Computed values

compound  space group  system  theory  electron effective mass m* [m_e]
As2OS2  P1  sheet, 1 layer  rVV10  0.70